Calculations on Na3Y(BO3)2 (No. 14) with GW (G0W0 from r²SCAN) yield a calculated bandgap of 6.97 eV.
With r²SCAN+rVV10, we obtain for Lu2ZnSe4 (No. 227) (remark: without LO-TO splitting) a highest phonon wavenumber at q = 0 (without LO–TO splitting) of 217 cm-1.